- CrThS3(001) surface (space group Pnma), top layer S, then 2 Cr, from the bulk band edges: DFT (r2SCAN) electron affinity 3.51 eV
- wurtz-stannite Li2CdSiS4(110) surface, top layer Cd, then S, from the bulk band edges: DFT (r2SCAN) electron affinity 2.96 eV